Simulation summary

Crystal, Symmetry, Method, Result
Ti3Zn5, "I4/mmm, no. 139", DFT (r2SCAN), n(Ti 3d) per atom summed over filled states 3.3; barycentre of the filled part of the Ti 3d band referenced to the Fermi energy -1.59 eV; n(Zn 3d) per atom summed over filled states 9.9; barycentre of the filled part of the Zn 3d band referenced to the Fermi energy -7.51 eV
Er4RhIn, "F-43m, no. 216", DFT (r2SCAN), Im ε_inter at ħω = 0.5 eV 89; Im ε_inter at ħω = 0.75 eV 45; Im ε_inter at ħω = 1 eV 37; Im ε_inter at ħω = 1.25 eV 33; Im ε_inter at ħω = 1.5 eV 26; Im ε_inter at ħω = 2 eV 14
YW2Si2, "I4/mmm, no. 139", DFT (r2SCAN), n(Y 4d) per atom summed over filled states 2.2; barycentre of the filled part of the Y 4d band referenced to the Fermi energy -3.07 eV; n(W 5d) per atom summed over filled states 5.1; barycentre of the filled part of the W 5d band referenced to the Fermi energy -3.13 eV; n(Si 3p) per atom summed over filled states 3.0; barycentre of the filled part of the Si 3p band referenced to the Fermi energy -4.12 eV
mertieite (Pd8Sb3), -, DFT (r2SCAN), average QTAIM atomic volume of Pd 16.6 Å3; average QTAIM atomic volume of Sb 17.1 Å3